Calculated properties

With rev-vdW-DF2, we obtain for atomic B adsorbate on the TaSi2(10-12) surface with Si termination a d(B_ads–Si_surf), shortest of 1.97 angstrom and a d(B_ads–Ta_surf), shortest of 2.44 angstrom.

With rev-vdW-DF2, we obtain for atomic B adsorbed on Si-terminated tetragonal MoSi2(112) (remark: the surface itself rearranges; an adsorbed atom has sunk below the surface) a d(B_ads–Si_surf), shortest of 2.01 angstrom and a d(B_ads–Mo_surf), shortest of 2.44 angstrom.

Calculations on BBB adsorbed on Si-terminated PtSi(011) (axes b < a < c) with rev-vdW-DF2 yield a d(B_ads–Si_surf), shortest of 1.90 angstrom, a d(B_ads–Pt_surf), shortest of 2.30 angstrom and a r_max(B–B), adsorbate-internal bonds of 1.59 angstrom.

Calculations on B2 adsorbed on the (111) facet of NiSi2 with Si as the terminating layer with rev-vdW-DF2 yield a d(B_ads–Si_surf), shortest of 1.92 angstrom, a d(B_ads–Ni_surf), shortest of 2.22 angstrom and an adsorbate B–B bond length of 1.55 angstrom.

Calculations on BBB adsorbed on Si-terminated NbSi2(10-12) with rev-vdW-DF2 (remark: the surface itself rearranges) yield a d(B_ads–Si_surf), shortest of 2.01 angstrom, a d(B_ads–Nb_surf), shortest of 2.26 angstrom and a r_max(B–B), adsorbate-internal bonds of 1.78 angstrom.